ordered Mg0.8Zn0.2Se [No. 36], (110) facet by r²SCAN+rVV10 → surface energy 0.6 J/m²
LaNi2P2 [No. 139], (103) facet, no spin by PBEsol → surface energy 1.0 J/m²
W2Al [No. 164], (21-30) facet by r2SCAN → surface energy 2.8 J/m²
Ta5Au [No. 65], (151) facet by PBEsol → work function 4.4 eV
ordered Mg0.5Cd0.5Se [No. 115], neutral Cd vacancy by r²SCAN+rVV10 → change of the net moment by a vacancy 0.00 μB
CaCdW2O8 [No. 82] by r²SCAN+rVV10 → elongation of the equilibrium shape 1, flatness of the equilibrium shape 1.12, share of the equilibrium shape on its main form of face 35 %, mean surface energy of the equilibrium shape 0.83 J/m², formation energy of a 5 nm particle -2.417 eV per atom, sphericity of the equilibrium shape 0.947
Ca6PbO8 [No. 225] by HSE06 → theoretical band gap 3.4 eV
Sr16Sc15GaO40 [No. 8] by HSE06 → theoretical band gap 5.4 eV
Ni2AuAl [No. 123], (001) facet, no spin by r2SCAN → surface energy 1.7 J/m²
CdAsP [Pna21] by HSEsol → magnetic moment 0.0 μB per atom
ScPtAl [No. 62] by r²SCANh → theoretical band gap 0.0 eV
Cs8Hg7NiH8F48 [No. 8], (010) facet, no spin by r2SCAN → surface energy 0.2 J/m²
Nb4GaGeC2 [No. 187], (10-10) facet by RPBE → adsorption energy of O by RPBE -1.199 eV
ordered ZnTe0.125Se0.875 [No. 216] by HSE06 → theoretical band gap with spin-orbit coupling 1.87 eV, density 5.23 g/cm³, energy above competing phases 13 meV/atom
CdSc2S4 thiospinel by DD-r²SCANH with spin-orbit coupling → theoretical band gap 2.3 eV; vs measured: band gap 2.3 eV (spinel)
LaRh3Zn2 [P6/mmm] by r2SCAN → density 9.30 g/cm³, energy above competing phases 15 meV/atom, cohesive energy 4.46 eV/atom, states at Fermi level 0.50 per eV per atom
Cu3AsSe3S [No. 8] by HSE06 → formation energy -0.3 eV per atom
Ba7AlTa16O48 [P1] by PBEsol (remark: the magnetic order is undecided) → largest atomic moment 0.16 μB, magnetisation 0.01 T
Re3B [No. 63] by r2SCAN → formation energy -0.2 eV per atom
AlTi2O5 [Cmcm], (023) surface by r2SCAN → surface energy 0.9 J/m²
Y3SnTe2 [C2/c], (131) surface by r²SCAN+rVV10 → work function 3.4 eV
Ni5SiP [No. 185] by r2SCAN → magnetic moment 0.0 μB per atom
Zr3FeN [No. 63], (023) facet by r2SCAN → work function 3.8 eV
In28Ga3AsO48 [P-1], (-111) surface by r2SCAN → surface energy 0.9 J/m²